DFT results

Within rev-vdW-DF2, HfHCpN adsorbed on Hf/N-terminated HfN(100) is found to have a nearest-neighbour Hf_ads–N_surf distance of 2.21 Å, a d_min(Hf_ads-Hf_surf) of 3.01 Å, a nearest-neighbour H_ads–Hf_surf distance of 2.02 Å, a nearest-neighbour N_ads–Hf_surf distance of 1.97 Å, a largest Hf-C bond length inside the adsorbate of 2.63 Å and a longest intra-adsorbate C-C bond length of 1.44 Å.